Na2LaInCl6 (space group R3) was studied in r2SCAN+rVV10, where its ΔHf equals -2.13 eV atom⁻¹.
Within r2SCAN+U, rhombohedral FrUF6 (space group R-3) is found to have a ΔHf of -3.66 eV atom⁻¹.